rSCAN predicts that CaH2O2 [P-3m1] (-0.75% equibiaxial strain in (0001)) has a calculated E_g of 4.97 eV.